| Formula | Case | Functional | Remark | Enthalpy minus the summed enthalpies of the isolated reactants, all at 298 K [kJ mol⁻¹] |
|---|---|---|---|---|
| product complex of the gas-phase reaction RuCp2 + SiH(NH2)3 → RuHCp + Si(NH2)3(cyclo[CHCHCHCHCH]) | singlet; second reactant: a molecular model of a hydride on nitride; surface modeled: silicon nitride | r2SCAN-D4//ωB97X-D3(BJ) | not checked against measurements | 65.7 |
| reaction intermediate on the gas-phase addition pathway from WO2Cl2 and NH3 to W(NH2O)(OH)Cl2 | singlet, whose only reacting bonds are the old H-N and the new N-O | ωB97M-V//ωB97X-D3(BJ) | not checked against measurements; strong spin-orbit coupling is left out | 353.0 |
| complex of Rh(CH2CHCH2)2Cl with SiCl3CH2CHCH2 formed when Rh(CH2CHCH2)3 and SiCl4 exchange ligands in the gas phase | spin singlet | PBE0-D3(BJ)//ωB97X-D3(BJ) | not checked against measurements | -34.4 |
| reactant complex of the gas-phase reaction Hf(N(CH3)2)3Cp + Si(OH)(NH2)3 → Hf(OSi(NH2)3)(N(CH3)2)2Cp + HN(CH3)2 | singlet; second reactant: a molecular model of a silanol on nitride; surface modeled: silicon nitride | PBE0-D3(BJ)//ωB97X-D3(BJ) | not checked against measurements | -40.8 |
| the product complex of the gas-phase reaction H2O + SiF(OSiH3)3 → HF + Si(OH)(OSiH3)3 | singlet; second reactant: a molecular model of a fluoride; surface modeled: silica | PW6B95-D3(BJ)//ωB97X-D3(BJ) | not checked against measurements | 9.4 |
| the reactant complex of the gas-phase reaction Al(CH3CH(CH3)O)(CH3)2 + HOSiH2OSiH2OH → Al(OSiH2OSiH2OH)(CH3CH(CH3)O)(CH3) + CH4 | singlet; path: direct proton transfer from the second OH; second reactant: a molecular model of a pair of neighbouring silanols; surface modeled: silica | PBE0-D3(BJ)//ωB97X-D3(BJ) | not checked against measurements | -123.8 |
| gas-phase adduct of InF3 with N2H4 preceding protonolysis to In(NH2NH)F2 and HF | spin singlet | ωB97M-V//ωB97X-D3(BJ) | not checked against measurements | -145.9 |
| gas-phase adduct of RhCl(CO)2 with N2H4 preceding protonolysis to Rh(NH2NH)(CO)2 and HCl | spin singlet | ωB97M-V//ωB97X-D3(BJ) | not checked against measurements | -159.8 |
| entrance-channel complex of the gas-phase RuOF4 + CH3 → RuOF3 + CH3F abstraction | multiplicity = 2 | ωB97M-V//ωB97X-D3(BJ) | not checked against measurements | -11.9 |
| gas-phase complex formed between MoCl5 and HN(CH3)2 before protolysis releases HCl and leaves Mo(N(CH3)2)Cl4 | multiplicity = 2 | ωB97M-V//ωB97X-D3(BJ) | not checked against measurements | -117.4 |
| the product complex of the gas-phase reaction Hf(N(CH3)2)3Cp + SiH(NH2)3 → HfH(N(CH3)2)2Cp + Si(NH2)3(N(CH3)2) | singlet; second reactant: a molecular model of a hydride on nitride; surface modeled: silicon nitride | PW6B95-D3(BJ)//ωB97X-D3(BJ) | not checked against measurements | -38.1 |
| product complex of the gas-phase reaction Al(CH3CH(CH3)O)(CH3)2 + HOSiH2OSiH2OH → Al(OSiH2OSiH2OH)(CH3)2 + CH3CH(CH3)OH | singlet; path: proton relay through the neighboring OH; second reactant: a molecular model of a pair of neighbouring silanols; surface modeled: silica | ωB97M-V//ωB97X-D3(BJ) | not checked against measurements | -158.9 |
| the product complex of the gas-phase abstraction IrF6 + H → IrF5 + HF | triplet | r2SCAN-D4//ωB97X-D3(BJ) | not checked against measurements; strong spin-orbit coupling is left out | -267.0 |
| intermediate of the gas-phase ligand exchange ScCp3 + Al(CH3)3 → Sc(CH3)Cp2 + Al(CH3)2Cp | singlet state, old and new bonds both present | PW6B95-D3(BJ)//ωB97X-D3(BJ) | not checked against measurements | -41.6 |
| product complex of the gas-phase ligand exchange Rh(acac)(cod) + Si2H6 → RhH(cod) + CH3C(O)CHC(CH3)OSiH2SiH3 | singlet; acac: acetylacetonate, cod: 1,5-cyclooctadiene | ωB97M-V//ωB97X-D3(BJ) | not checked against measurements | -49.1 |
| the product complex of the gas-phase silylation Pt(CH2CHCH2)2 + SiH4 → Pt(CH2CHCH2)(SiH3) + CH3CHCH2 | singlet | PBE0-D3(BJ)//ωB97X-D3(BJ) | not checked against measurements | -119.1 |
| pre-reactive complex for the silylation reaction AlH(CH3)2 + SiH2Cl2 → Al(SiHCl2)(CH3)2 + H2 in the gas phase | spin singlet | ωB97M-V//ωB97X-D3(BJ) | not checked against measurements | -30.5 |
| reactant adduct in the vapor-phase ligand-exchange step AlH(CH3)2 + AlI3 → AlH(CH3)I + Al(CH3)I2 | spin singlet | PBE0-D3(BJ)//ωB97X-D3(BJ) | not checked against measurements | -146.4 |
| the reactant complex of the gas-phase protolysis WOF4 + CH3OH → WO(CH3O)F3 + HF | singlet | PW6B95-D3(BJ)//ωB97X-D3(BJ) | not checked against measurements | -82.8 |
| reactant complex of the gas-phase insertion WH2Cp2 + SiCl2 → WH(SiHCl2)Cp2 | spin singlet | PW6B95-D3(BJ)//ωB97X-D3(BJ) | not checked against measurements | -77.1 |
| intermediate formed when Ga(C2H5)3 undergoes gas-phase ligand exchange with AlH3 to yield GaH(C2H5)2 and AlH2(C2H5) | singlet state, old and new bonds both present | PW6B95-D3(BJ)//ωB97X-D3(BJ) | not checked against measurements | -109.7 |
| pre-reaction adduct for gas-phase formation of Si(OCH3)3(CHCH2CH3) and Si(OH)(OSiH3)3 from Si(OCH3)3(CH2CH2CH3) and Si(O)(OSiH3)3 | doublet; second reactant: a molecular model of a non-bridging oxygen, which is an Si-O radical; surface modeled: silica | PBE0-D3(BJ)//ωB97X-D3(BJ) | not checked against measurements | -43.3 |
| entrance-channel complex of the gas-phase RhCl(PF3)2 + SiH3 → Rh(PF3)2 + SiH3Cl abstraction | multiplicity = 2 | PBE0-D3(BJ)//ωB97X-D3(BJ) | not checked against measurements | -180.7 |
| reactant complex of the gas-phase reaction H2O + Si(OH)3(Si(OH)3) → SiH(OH)3 + Si(OH)4 | singlet; second reactant: a molecular model of an oxygen vacancy, which is an Si-Si bond; surface modeled: silica | PW6B95-D3(BJ)//ωB97X-D3(BJ) | not checked against measurements | -35.9 |
| product complex of the gas-phase silylation Cu(hfac)(vtms) + SiH4 → Cu(SiH3)(vtms) + Hhfac | singlet; Hhfac: hexafluoroacetylacetone (enol), hfac: hexafluoroacetylacetonate, vtms: vinyltrimethylsilane, SiC5H12 | PW6B95-D3(BJ)//ωB97X-D3(BJ) | not checked against measurements | 106.2 |
| entrance-channel complex of the gas-phase Pt(CH3)2 + N2H4 → Pt(CH3)2(NH2)2 oxidative addition | spin singlet | PW6B95-D3(BJ)//ωB97X-D3(BJ) | not checked against measurements | -91.2 |
| an intermediate of the gas-phase protolysis MoO2Br2 + N2H4 → MoO2(NH2NH)Br + HBr | singlet, whose only reacting bonds are the old H-N and the new Mo-N | PBE0-D3(BJ)//ωB97X-D3(BJ) | not checked against measurements | -5.3 |
| reactant complex of the gas-phase ligand exchange SiH(N(CH3)2)3 + AlH3 → SiH2(N(CH3)2)2 + AlH2(N(CH3)2) | spin singlet | r2SCAN-D4//ωB97X-D3(BJ) | not checked against measurements | -112.7 |
| complex of TaHF4 with Al(CH3)2F formed when TaF5 and AlH(CH3)2 exchange ligands in the gas phase | spin singlet | PW6B95-D3(BJ)//ωB97X-D3(BJ) | not checked against measurements | -153.9 |
| reactant complex of the gas-phase reaction Si(CH3)3(N(CH3)2) + SiH3OH → Si(CH3)3(OSiH3) + HN(CH3)2 | singlet; second reactant: a molecular model of a lone silanol, in its smallest model; surface modeled: silica | r2SCAN-D4//ωB97X-D3(BJ) | not checked against measurements | -40.2 |
| reactant adduct in the vapor-phase ligand-exchange step NbI5 + AlCl3 → NbClI4 + AlCl2I | spin singlet | PBE0-D3(BJ)//ωB97X-D3(BJ) | not checked against measurements | -68.1 |
| gas-phase pre-insertion complex of TaF5 and SiCl2 leading to Ta(SiCl2F)F4 | spin singlet | r2SCAN-D4//ωB97X-D3(BJ) | not checked against measurements | -69.2 |